Ge₄Ni₂PdPt (Pm, no. 6) (+2% biaxial strain in (001), no Poisson relaxation) was studied in r2SCAN, where its elastic strain energy equals 11.64 meV/atom and its mean biaxial stress (tension positive) equals 6.075 GPa.

Within PET-OMat-S (machine-learned potential), LiO₄PZn (I4̄, no. 82) (+1% uniaxial strain parallel to [001]) is found to have an elastic strain energy of 0.137 meV/atom and a uniaxial tensile stress (negative in compression) of 0.379 GPa.

AsBiGa₂ (P4̄m2, no. 115) (-2.25% biaxial strain in (110), no Poisson relaxation) was studied in PBE, where its elastic strain energy equals 9.605 meV/atom and its mean biaxial stress (tension positive) equals -2.461 GPa.

Within PET-MAD-S 1.6 (machine-learned potential), CdLa₂O₆Sn (P2₁/c, no. 14) (under +1.2% shear between [100] and [010]) is found to have an elastic strain energy of 0.357 meV/atom and a shear stress component of 0.663 GPa.

ZnGaAlO4 (Imma) (-1.2% biaxial strain in the (001) plane) was studied in SevenNet-l3i5 (machine-learned potential), where its elastic strain energy equals 2.095 meV/atom and its mean biaxial stress (tension positive) equals -2.757 GPa.

Within PET-OMAD-S (machine-learned potential), GeIrPtSi (Pm, no. 6) (+3% (001) biaxial strain) is found to have an elastic strain energy of 23.01 meV/atom and a mean biaxial stress (tension positive) of 7.720 GPa.

Pb₂Pd (I4/mcm, no. 140) (+1.5% (001) biaxial strain) was studied in PET-OMat-S (machine-learned potential), where its elastic strain energy equals 2.389 meV/atom and its mean biaxial stress (tension positive) equals 0.909 GPa.

Within PET-OMat-S (machine-learned potential), NiSi (Pmmn) (+1.5% biaxial strain in the (001) plane) is found to have an elastic strain energy of 4.705 meV/atom and a mean biaxial stress (tension positive) of 4.219 GPa.

Within WC, alpha-GeTe (R3m, no. 160) (-1.5% (0001) biaxial strain) is found to have an elastic strain energy of 3.625 meV/atom and a mean biaxial stress (tension positive) of -1.423 GPa.

Cu₂In₂S₃Se (C2, no. 5) (+0.5% uniaxial strain parallel to [010]) was studied in r2SCAN, where its elastic strain energy equals 0.073 meV/atom and its uniaxial tensile stress (negative in compression) equals 0.217 GPa.

Ag₂AsIPb (P3m1, no. 156) (-1.5% (0001) biaxial strain) was studied in PBE+D3, where its elastic strain energy equals 2.131 meV/atom and its mean biaxial stress (tension positive) equals -0.824 GPa.

Zr2SiGeO8 (Pmmm) (-1.5% biaxial strain in the (010) plane) was studied in PET-MAD-S 1.6+D3(BJ) (machine-learned potential), where its elastic strain energy equals 9.700 meV/atom and its mean biaxial stress (tension positive) equals -9.943 GPa.